Calculated properties

We ran r2SCAN on the point defect V_O^0 in monoclinic Zr2O9As2 [#12] (O-rich limit) and found that its defect formation energy is 2.41 eV. When a neutral In vacancy in Mg2InN [Cmcm] (In-rich) is calculated with r2SCAN, the defect formation energy is 0.43 eV. When the point defect V_O^0 in monoclinic TaGdO4 [#13] (O-rich limit) is calculated with r2SCAN, the defect formation energy is 6.32 eV. When the point defect V_O^0 in CaC2-type BaO2 (O-rich limit) is calculated with r²SCAN+rVV10, the defect formation energy is 0.93 eV. When the point defect V_Cu^0 in orthorhombic Au3CuPa2 [#44] (Cu-rich limit) is calculated with r2SCAN, the defect formation energy is 1.21 eV. We ran r2SCAN on the point defect V_N^0 in orthorhombic Sr3AsN [#62] (N-rich limit) and found that its defect formation energy is 2.90 eV. When the point defect V_S^0 in rhombohedral MgLiSiS [#166] (S-rich limit) is calculated with r2SCAN, the defect formation energy is 4.70 eV. We ran r2SCAN on the point defect V_N^0 in rhombohedral Ti4C3N [#166] (N-rich limit) and found that its defect formation energy is 2.73 eV. We ran r²SCANh on the point defect V_O^0 in monoclinic ZrPbO4 [#13] (O-rich limit) and found that its defect formation energy is 2.35 eV. We ran r2SCAN on the point defect V_Mn^0 in orthorhombic Al2MnGe [#63] (Mn-rich limit) and found that its defect formation energy is 1.54 eV. When the point defect V_Si^0 in triclinic Si2As2H7 [#2] (Si-rich limit) is calculated with r2SCAN, the defect formation energy is 0.12 eV. When the point defect V_Ni^0 in tetragonal Pt4Ni5 [#139] (Ni-rich limit) is calculated with r2SCAN, the defect formation energy is 1.23 eV. We ran r2SCAN on a neutral N vacancy in HfTiN [Pmn21] (N-rich) and found that its defect formation energy is 4.25 eV. We ran r²SCAN+U on the point defect V_O^0 in tetragonal HfCoMgO4 [#91] (O-rich limit) and found that its defect formation energy is 6.67 eV. We ran r2SCAN on a neutral Ga vacancy in In2GaN3 [Cmc21] (Ga-rich) and found that its defect formation energy is 6.65 eV. We ran r2SCAN on the point defect V_O^0 in cubic Sr2GeNbO6 [#225] (O-rich limit) and found that its defect formation energy is 4.73 eV.